## LiCa2AlO4 in I-42m, No. 121
MACE-MPA-0 (machine-learned potential) results
remark: doubtful: it relaxed to a cell whose proportions differ from the given one's by over 8%; without LO-TO splitting
highest zone-center phonon frequency: 634 cm-1

## W3N2 in R-3m, No. 166
r2SCAN results
remark: without LO-TO splitting
highest zone-center phonon frequency: 579 cm-1

## V2CdCl6 in C2/m
HSE06+D3(BJ) results
remark: not the ground state; without LO-TO splitting
highest zone-center phonon frequency: 295 cm-1

## CdSnAsSb in R3m, +1.5% uniaxial strain along [0001]
PET-OMat-S (machine-learned potential) results
remark: without LO-TO splitting
highest zone-center phonon frequency: 205 cm-1

## Mn2FeAl in P4/mmm, No. 123, in the Mn2FeGa lattice
MACE-MPA-0 (machine-learned potential) results
remark: without LO-TO splitting
highest zone-center phonon frequency: 308 cm-1

## Pt4NbW3 in I4/mmm, No. 139
r2SCAN results
remark: without LO-TO splitting
highest zone-center phonon frequency: 210 cm-1

## CaGaAlS4 in P4/nbm, No. 125
PBEsol results
remark: without LO-TO splitting
highest zone-center phonon frequency: 487 cm-1

## BeHg4Se5 in I-4, No. 82, (001) in-plane biaxial strain of -2%
PET-OMAD-S (machine-learned potential) results
remark: without LO-TO splitting
highest zone-center phonon frequency: 454 cm-1